Simulation summary

When V3CuAg (space group Cmcm) is calculated with rev-vdW-DF2 (remark: doubtful: it includes the strain energy of another functional's geometry), the alloy formation enthalpy from the I4/mmm parent compounds V₃Ag₂ and V₃Cu₂ is 46.24 meV/atom.